Calculations on MoBr(ad) + H(ad) → Mo(ad) + HBr(ad) on Mo(321) with optB88-vdW//rev-vdW-DF2 (remark: the same calculation in rev-vdW-DF2 missed its lab check; no saddle, and the path may rise further; the top lies below the separated reactants or products) yield a maximum energy along the proposed reaction path, relative to the separately adsorbed reactants of 1.95 eV. With r2SCAN+rVV10//rev-vdW-DF2, we obtain for the adsorbate reaction HI* + F* ⟶ HF* + I* on the (111) surface of rhodium (remark: the same calculation in rev-vdW-DF2 missed its lab check; no saddle, as the path falls straight to the products; the slab's lower magnetic state isn't used; the top lies below the separated reactants or products) a maximum energy along the proposed reaction path, relative to the separately adsorbed reactants of -0.05 eV. With rev-vdW-DF2, we obtain for the reaction RuH₂* + H* → RuH* + H₂* on Al-terminated RuAl(100) (remark: this method missed its lab check; a stray imaginary mode, so a lower structure may lie near; a lower minimum lies just before the saddle; no saddle was found on the path) a maximum energy along the proposed reaction path, relative to the separately adsorbed reactants of 1.20 eV. With rev-vdW-DF2, we obtain for the surface reaction between Al(CH₃)₂* and RuOF₄* giving Al(CH₃)₂F* and RuOF₃* on ruthenium (0001) (remark: this method missed its lab check; no saddle, as the path falls straight to the products; a reactant or product has no intact minimum; further bonds break past the saddle; the top lies below the separated reactants or products) a maximum energy along the proposed reaction path, relative to the separately adsorbed reactants of -0.12 eV.